DFT results

Calculations on a tetragonal MgLa2Y(110) slab (space group #99) (5.2 Å thick) with DFT-PBEsol yield a calculated bandgap of 0.00 eV. With DD-RSH-CAM, we obtain for Cs3Ag3P2 (space group R-3m) a calculated bandgap of 2.42 eV. With hybrid DFT (HSE06), we obtain for Ru3Pt2Ag (space group Cm) a calculated bandgap of 0.00 eV. Calculations on Sn substituting for Al in K2AlH5 (space group P4/mmm) (1 in 4) with hybrid DFT (HSE06) (remark: doubtful: the moment doesn't fit the electron count, so bands are partly filled on this k-mesh) yield a calculated max. energy gap near EF of 1.783 eV, a calculated E_gap (HOMO-LUMO) of 0.000 eV, a total spin magnetic moment of the cell of 0.750 Bohr magnetons and a largest local magnetic moment (spin contribution) of 0.179 Bohr magnetons. With DFT-PBEsol, we obtain for an orthorhombic Pd4BiAs3(100) slab (space group #44) (9.7 Å thick) a calculated bandgap of 0.00 eV. Calculations on monoclinic Au2CuSn4 (space group #12) with HSE12s yield a calculated bandgap of 0.00 eV. With hybrid DFT (HSE06), we obtain for triclinic LiCdInSe3 (space group #1) a bulk elastic modulus of 37 GPa. Calculations on Mg4CdZn3O8 (space group P3m1) with DD-r2SCANH yield a calculated max. energy gap near EF of 3.408 eV and a calculated E_gap (HOMO-LUMO) of 3.408 eV. Calculations on Ga-site Zn (site 4 of 6) in monoclinic Ga6N3P2As (space group #6) (sublattice concentration 1/12) with hybrid DFT (HSE06) yield a density of electronic states g(E) within roughly 0.4 eV on either side of the Fermi level of 0.059 states/eV per atom. Calculations on a neutral interstitial O atom in monoclinic AgHS (space group #12) (supercell size: 24 atoms) with TPSSh yield a calculated max. energy gap near EF of 1.499 eV and a calculated E_gap (HOMO-LUMO) of 1.499 eV. With PET-OMat-S (machine-learned potential), we obtain for neutral antisite Sc on the Al sublattice in L12 ScAl3 (32-atom supercell, Sc-rich conditions) an E_form of 0.03 eV. Calculations on a trigonal RaGaAs(11-20) slab (space group #156) (6.5 Å thick) with DFT-PBEsol yield a conduction band minimum below the vacuum level of 2.74 eV. With DFT-PBEsol, we obtain for a rhombohedral ScInSe2(11-20) slab (space group #166) (5.8 Å thick) an ionization potential of 4.23 eV. With PBEsol+U, we obtain for tetragonal RbKMn2F6 (space group #121) (remark: not the ground state) a magnetic moment of 1.00 μB/atom. With hybrid DFT (HSE06), we obtain for a trigonal BaNbRhO6(11-20) slab (space group #149) (10.5 Å thick) a conduction band minimum below the vacuum level of 5.19 eV. Calculations on ScZr5Ru4 (space group P4/mmm) with DFT-PBEsol yield a calculated bandgap of 0.00 eV. With r2SCAN+D3(BJ), we obtain for monoclinic Sb4O2S2TeSe (space group #8) a bulk elastic modulus of 27 GPa. Calculations on the (10-10) surface of Ca2VIr3 (space group P63/mmc) (14.2 Å film) with hybrid DFT (HSE06) yield a density of electronic states g(E) within roughly 0.2 eV on either side of the Fermi level of 0.458 states/eV per atom. With DFT-PBEsol, we obtain for a neutral interstitial O atom in tetragonal RbLiTe (space group #129) (48-atom host supercell, chemical potentials taken from the elemental phases) an E_form of -1.20 eV. Calculations on the (110) surface of Li2CaBr4 (space group C2/m) (16.2 Å film) with hybrid DFT (HSE06) yield a calculated direct band gap of 5.644 eV. Calculations on orthorhombic LaZrCu (space group #63) with DFT-PBEsol yield an elastic Debye temperature θD of 216.6 K. With DD-PBE0, we obtain for P-site As (8-fold site) in orthorhombic Sr2HgP2 (space group #36) (sublattice concentration 1/12) a calculated max. energy gap near EF of 0.922 eV and a calculated E_gap (HOMO-LUMO) of 0.922 eV. Calculations on Pb-site Sb in trigonal Pb2GeBr6 (space group #162) (sublattice concentration 1/6) with MS-B86bl (remark: doubtful: it includes the strain energy of another functional's geometry) yield an energy of substitution of 2.53 eV. Calculations on Na2TiTeO6 (space group R-3) with HISS yield a calculated direct band gap of 4.623 eV. Calculations on La-site Hf (next to 12 Ge) in hexagonal La2IrGe3 (space group #191) (sublattice concentration 1/8) with r2SCAN+SOC yield a density of electronic states g(E) within roughly 0.4 eV on either side of the Fermi level of 0.389 states/eV per atom. Calculations on rhombohedral Pd2Ni5 (space group #166) with EAM (force field) yield a Hill shear modulus of 56.59 GPa, a Hill-averaged Young's modulus of 150.5 GPa, a C11 of 242.3 GPa, a C12 of 109.5 GPa, a C13 of 91.39 GPa and a C33 of 254.7 GPa. With DFT (r2SCAN), we obtain for BaAu2Ga2 (space group P4/nmm) a lattice parameter a of 4.659 Å and a unit-cell parameter c of 10.51 Å. With hybrid DFT (HSE06), we obtain for neutral interstitial Au in tetragonal PtAu2 (space group #139) (supercell size: 27 atoms) (remark: doubtful) a density of electronic states g(E) within roughly 0.4 eV on either side of the Fermi level of 0.395 states/eV per atom. With GLLB-SC, we obtain for monoclinic Sn3SiGe2N8 (space group #8) a mh* (harmonic average over directions) of 0.824 m_e. Calculations on the (001) surface of Au5Ag6Ga (space group Immm) (11.9 Å film) with DFT (LDA) yield an E_vac − EF of 5.00 eV. With DFT (r2SCAN), we obtain for a tetragonal VWSn(101) slab (space group #139) (12.5 Å thick) an E_vac − EF of 3.95 eV. With hybrid DFT (HSE06), we obtain for a L21 TiPd2Al(110) slab (10.9 Å thick) (remark: doubtful: it includes the strain energy of another functional's geometry) a surface energy γ of 1.57 J/m2.